Nb5Mn (space group P4/mmm), (110) surface, 9.0 Å film / r2SCAN / WF: 4.43 eV
RbNbOBr4 (space group C2), strontium at the rubidium position (Sr(Rb)), substitution level 1/4 / HSE06+D3(BJ) / substitution energy E_sub: -1.64 eV